First-principles data

At the r²SCAN+rVV10 level, Al$_{3}$CdSb$_{5}$ (C2) shows an enthalpy of formation of -0.1 eV atom⁻¹.

At the DFT-r2SCAN level, La$_{3}$O$_{4}$ (P-31m) shows a total magnetic moment per atom of 0.0 μB per atom.

At the r²SCAN+DMFT at 600 K with a fixed double counting level, PdFe$_{2}$Sb$_{6}$ (Pnnm) (double counting: fixed, bands: r2scan, kelvin: 600) shows a minimum of the magnetic-ion character at the VBM and at the CBM (DMFT, 0 if gapless or if the gap is set by a wide band) of 0.00 %.

At the DFT-r2SCAN level, the double perovskite OsScCa$_{2}$O$_{6}$ (11-1) surface shows a surface energy of 1.5 J m⁻².

According to DFT-r2SCAN, the (103) surface of stannite Cu2ZnSiS4 (I-42m) has a surface energy of 0.6 J m⁻².

According to r²SCAN+rVV10, PrK$_{2}$Cl$_{5}$ (Pnma) has a bulk modulus B$_{0}$ of 24 GPa.

At the r²SCAN+rVV10 level, the (10-11) surface of Ru2SeS3 (R-3) shows a surface energy of 1.4 J m⁻².

According to r²SCAN+U, ScCu$_{2}$O$_{4}$ (C2/c) has a shear modulus of 79 GPa and a modulus of elasticity of 207 GPa.